Simulation summary

[r2SCAN on r2SCAN+rVV10 geometries] 2H-WSe2 (P63/mmc) substitutionally doped with bromine to 3.2×10²⁰ cm⁻³ (1% of the selenium sites), layered bulk crystal, periodic neutral dopants, pristine r2SCAN+rVV10 cell, no SOC (remark: not checked against measurements): band velocity relative to the undoped band's (corrected for the array's band folding, at the Fermi surface) = 0.84, spectral weight kept by the unfolded band (at the Fermi surface) = 72 %, share of the band on Br (at the Fermi surface) = 2.9 %, share of the band on the replaced atom before doping (at the Fermi surface) = 0.3 %
[LAK on r2SCAN geometries] AlP (F-43m) with Te on 3.12% of the P sites (7.6×10²⁰ cm⁻³), periodic array of neutral dopants, at the undoped r2SCAN lattice, no spin-orbit coupling (remark: not checked against measurements): band velocity relative to the undoped band's (corrected for the array's band folding, at the Fermi surface) = 1.02, spectral weight kept by the unfolded band (at the Fermi surface) = 89 %, share of the band on Te (at the Fermi surface) = 3.1 %, share of the band on the replaced atom before doping (at the Fermi surface) = 1.4 %
[TASK on r2SCAN geometries] GaN (P63mc) with Al on 2.78% of the Ga sites (1.2×10²¹ cm⁻³), periodic array of neutral dopants, at the undoped r2SCAN lattice, no spin-orbit coupling (remark: not checked against measurements): band velocity relative to the undoped band's (corrected for the array's band folding, conduction band, at the level that one electron per dopant would reach) = 1, spectral weight kept by the unfolded band (conduction band, at the level that one electron per dopant would reach) = 99 %, share of the band on Al (conduction band, at the level that one electron per dopant would reach) = 0.3 %, share of the band on the replaced atom before doping (conduction band, at the level that one electron per dopant would reach) = 1.0 %
[HSE06 on r2SCAN geometries] Mg-substituted BAs (F-43m, B-site dopant fraction 3.12%, dopant concentration 1.1×10²¹ cm⁻³), neutral dopants on a regular lattice, r2SCAN cell of the dopant-free crystal, SOC off (remark: not checked against measurements; the mass is rough, as the band is strongly mixed): band velocity relative to the undoped band's (corrected for the array's band folding, at the Fermi surface) = 0.88